Computed values

Formula  Space group  Case  Method  Remark  Result
short-circuited SrMoO3(001)/wurtzite AlN(0001)/SrMoO3(001) capacitor with SrO-terminated electrodes  -  8 cation planes thick, cubic perovskite SrMoO3 strained to fit the film, single domain  RPBE on r2SCAN+rVV10 geometries  the same calculation in r2SCAN+rVV10 missed its lab check; an electrode reconstructed; an interface reacted; sensitive to spin; includes any change in the interface's bonding  change in the electron barrier on polarization switching (pointing away from the electrode minus toward it) 3.26 eV
gas-phase reaction Sr(acac)2 → Sr(acac) + acac  -  acac: acetylacetonato  a collision-limit estimate on CCSD(T)//PBE0-D3(BJ)  not checked against measurements  log10 of an upper bound on the high-pressure rate constant in s⁻¹ (200 °C) -33.9; log10 of an upper bound on the high-pressure rate constant in s⁻¹ (300 °C) -24.4; log10 of an upper bound on the high-pressure rate constant in s⁻¹ (400 °C) -17.7
a 6-atom Ru cluster on monolayer 1T-HfS2  -  lowest form found, unreacted with the surface  PBEsol  the same calculation in r2SCAN+rVV10 missed its lab check; a much lower form may have been missed; a larger cell may hold a lower, longer shape; rests on an intact structure that is metastable against reacting with the surface; the flat form isn't level  energy to split into adsorbed clusters of 4 and 2 atoms -0.04 eV
CsCl-type NiAl bicrystal with Sn-for-Ni substitution at its Σ5 (310)[001] symmetric tilt boundary  -  solute coverage 3.86 atoms/nm²  r2SCAN  the solute changed the boundary's structure  shortest Sn-Ni distance 2.48 Å; shortest Sn-Sn distance 2.86 Å; shortest Sn-Al distance 2.92 Å; Bader charge of the Sn solute -0.14 e; expansion normal to the boundary, relative to the clean one 0.57 Å
densified non-crystalline SiO2  -  one triplet O2 molecule, site of lowest insertion energy in one supercell, nearest atom of the unperturbed glass 2.96 Å from its center, tightest contact O–O 2.88 Å  r2SCAN on r2SCAN+rVV10 geometries  not checked against measurements; the glass is a bond-switching model; the search can miss sites where the gas takes an electron or reacts  solution energy (from the free gas, negative if bound) -0.06 eV
bare Ru(0001) slab  -  (cyclopentadienyl)trimethoxohafnium adsorbed on a full inhibitor layer of acetylacetone (enol) (bound by Hacac → C5H7O2* + ½ H2; 2.5 per nm²), A = 1.57 nm² per cell  transition-state theory on rev-vdW-DF2//r2SCAN+rVV10  not checked against measurements; with estimated vibrations  Arrhenius activation energy of molecular desorption (250 °C) 0.63 eV; log10 of the rate constant of molecular desorption in s⁻¹ (150 °C) 10.7; log10 of the rate constant of molecular desorption in s⁻¹ (250 °C) 12.2
wurtzite Ga0.75Sc0.25N with Lu on 12.5% of the cation sites  -  stress-free, one quasi-random Ga30Sc12Lu6N48 cell  r2SCAN+rVV10  -  mean Bader charge of Ga 1.63 e; mean Bader charge of Lu 1.95 e; mean Bader charge of Sc 1.89 e; mean Bader charge of N -1.74 e
4-atom Ag cluster on single-layer hexagonal BN  -  unreacted on the surface  HSE06+D3(BJ)//r2SCAN+rVV10  the same calculation in r2SCAN+rVV10 missed its lab check  energy of the heaped or upright form less the flat-lying form -0.07 eV
Sn-doped tetragonal HfO2 (P42/nmc) with 6.25% of the cation sites substituted  -  on a (111) polar-phase template at -2% epitaxial strain, in its own energetically favored orientation, one Hf30Sn2O64 quasirandom configuration  r2SCAN  not checked against measurements; the tetragonal cell is distorted, and is tetragonal only on average  shortest edge of the pseudocubic cell 5.107 Å; middle edge of the pseudocubic cell 5.110 Å; longest edge of the pseudocubic cell 5.287 Å
AlN  -  nitrogen–boron defect pair (N_i–B_Al), ground-state configuration in each charge state  DD-r2SCAN  the spin is unsure; not checked against measurements  relaxation volume (charge +1, Fermi level at the valence band top) 1.3 Å³; relaxation volume (charge +1, Fermi level at the conduction band bottom) 8.3 Å³; slope of the formation energy with tensile biaxial strain in the (001) plane (charge +1, Fermi level at the valence band top) 16 meV/%; slope of the formation energy with tensile strain under uniaxial stress along [100] (charge +1, Fermi level at the valence band top, minimum over orientations) -40 meV/%; slope of the formation energy with tensile strain under uniaxial stress along [100] (charge +1, Fermi level at the valence band top, maximum over orientations) 97 meV/%
the reaction CH3O* → CH3* + O* on Al/Rh-terminated RhAl(110)  -  -  rev-vdW-DF2  -  C-O distance in the transition state (breaking bond) 1.96 Å; magnitude of the transition state's imaginary frequency (rigid slab) 539 cm-1; net Bader charge on the adsorbate in the transition state -1.21 e; zero-point correction to the forward barrier -0.13 eV
glassy InGaZnO4  -  Ga atom (neighbours O at 1.83, 1.85, 1.86 and 1.88 Å; nearest metal Zn at 2.83 Å; 2.54 Å from the defect) at interstitial H (charge 0; as H on metal; nearest metals Zn at 1.8 Å, Ga at 2.5 Å, Ga at 2.6 Å, Ga at 2.8 Å and Zn at 2.9 Å)  LAK on r2SCAN geometries  a learned potential made the glass; the structure isn't a minimum in HSE06; this form is never the stable one in HSE06  net s spin on the atom (in its PAW sphere) -0.002 electrons; net p spin on the atom (in its PAW sphere) -0.004 electrons; net d spin on the atom (in its PAW sphere) 0.000 electrons
the aqueous equilibrium [Cu(H2O)4]⁺ + C6H5N3 ⇌ [Cu(C6H5N3)(H2O)2]⁺ + 2 H2O  -  ligand, in any protonation state: benzotriazole  PBE0-D3(BJ)/SMD//B3LYP-D4 with 12 explicit outer waters  the same calculation in ωB97M-V/SMD missed its lab check; the method's mean absolute error on like measurements is 2.2 log units  log10 of the binding constant at 25 °C 5.4
[Fe(C2H6O2)(H2O)4]³⁺(aq)  -  octahedral, sextet, ligand bound by 2 alcohol OH, protonated at coordinated alcohol O ×2; ligand, in any protonation state: ethylene glycol  ωB97M-V/SMD//B3LYP-D4 with no outer waters  -  intrinsic atomic orbital charge on Fe 2.00 e; intrinsic atomic orbital charge on the ethylene glycol ligand 0.34 e; mean intrinsic atomic orbital charge per water ligand 0.17 e; intrinsic atomic orbital charge on the most positive H 0.462 e; spin population on Fe 4.39
bare Mo(110) slab  -  trichloro(cyclopentadienyl)hafnium adsorbed, A = 1.12 nm² per cell  r2SCAN+rVV10  the adsorbed molecule has a nearly broken bond  shortest distance from the molecule's Hf to the surface's Mo 2.79 Å; shortest distance from the molecule's Cl to the surface's Mo 2.49 Å; elongation of the molecule's most stretched Hf-Cl bond on adsorption 27 %; net Bader charge of the adsorbed molecule -0.81 e
amorphous In-Ga-Zn oxide (In:Ga:Zn = 2:3:1)  -  O atom (neighbours Zn at 2.00 Å (which has 4 O), In at 2.19 Å (6 O), In at 2.23 Å (4 O), In at 2.25 Å (6 O); 3.45 Å from the defect) at an O vacancy (charge +1; the missing O was bonded to 1 In, 1 Ga and 1 Zn; nearest metals In at 1.9 Å, Zn at 2.3 Å, Ga at 2.6 Å, In at 3.0 Å and In at 3.2 Å)  HSE06 on r2SCAN geometries  not checked against measurements; a learned potential made the glass; this form is never the stable one in HSE06  isotropic ¹⁷O hyperfine coupling -56.1 MHz; principal ¹⁷O hyperfine value (smallest in size) -47.9 MHz; principal ¹⁷O hyperfine value (middle in size) -48.0 MHz; principal ¹⁷O hyperfine value (largest in size) -72.3 MHz
monoclinic (P21/c) HfO2 with Mo on 6.25% of the cation sites and compensating vacancies on 3.12% of the cation sites  -  stress-free, one quasi-random Hf29Mo2O64 cell  LDA  -  mean static permittivity (at fixed strain) 18.5; lowest principal static permittivity (at fixed strain) 15.7; middle principal static permittivity (at fixed strain) 19.4; highest principal static permittivity (at fixed strain) 20.4
cubic Al  No. 225  brittle cleavage along a (111) sheet of Pb solutes occupying Al lattice sites, 3.63 Pb atoms/nm² (1 per 4 primitive surface cells), charge-neutral supercell, cleaved between atomic layers 2.30 Å apart  r2SCAN+rVV10 on r2SCAN geometries  the same calculation in r2SCAN missed its lab check  change in the relaxed work of separation per Pb atom (its segregation energy from the crystal to the new surface, negative if it embrittles) -2.06 eV; relative change in the relaxed work of separation (from the pure crystal's) -54.5 %
beta-Ga2O3  C2/m  B on Ga's site, on the 4i site with 4 O neighbours at a mean 1.85 Å, with the pure elements as reservoirs  rev-vdW-DF2 with HSE06 band edges  not checked against measurements  formation energy with Fermi level in mid gap -0.48 eV; most stable charge with Fermi level in mid gap 0.00 e
*CH2CH → *CH2C + *H on NiSi2(111) (Si-terminated)  -  -  harmonic transition-state theory on RPBE//rev-vdW-DF2  -  log10 of the forward rate constant in s⁻¹ (200 °C) -4.5; log10 of the forward rate constant in s⁻¹ (300 °C) -1.6; log10 of the forward rate constant in s⁻¹ (400 °C) 0.4; log10 of the backward rate constant in s⁻¹ (300 °C, per site at unit coverages) 5.1
Pt in place of one W atom in the top plane of the W(100) surface  -  -  rev-vdW-DF2  -  height of Pt above the clean surface's top atoms -0.03 Å; displacement of Pt from the lattice site 0.25 Å; distance from Pt to the nearest W 2.70 Å; Bader charge of Pt -0.97 e; largest displacement of a host atom 0.30 Å
near-interface Hf_In plus H in an a-HfO2/a-In2O3 stack  -  depth in a-In2O3 = 3.0 Å, relative to interface 1  r2SCAN  one site in one model; includes a wider rearrangement of the stack; not checked against measurements  binding energy (positive if bound) relative to a free H atom (charge +3 before and after) 3.91 eV; binding energy (positive if bound) relative to a free H atom (Fermi level at the VBM of amorphous In2O3) 4.78 eV
reaction of the F⁻ anion with Si(OH)F2–OSiH3 (model compound for SiO2) that cleaves the Si–O linkage in water  -  with 6 extra explicit water molecules and 1 M etchant, via an associative route  ωB97M-V/SMD//B3LYP-D4  this method missed its lab check; in ωB97M-V/SMD it lies below a neighboring minimum, so is no barrier from that side  Gibbs energy of the first transition state relative to the separated reactants (Si-F forms, 25 °C) 4.6 kJ/mol; Gibbs energy of the third transition state relative to the separated reactants (H transfer, 25 °C) 23.0 kJ/mol; Gibbs energy of the fourth transition state relative to the separated reactants (H transfer, 25 °C) 25.6 kJ/mol
CaCu5  P6/mmm  -  RPBE + Boltzmann transport  the same calculation in r2SCAN missed its lab check  phonon-limited resistivity at 295 K (along a) 7.78 μΩ cm; phonon-limited resistivity at 295 K (along c) 3.74 μΩ cm; phonon-limited resistivity at 295 K (averaged over directions) 5.72 μΩ cm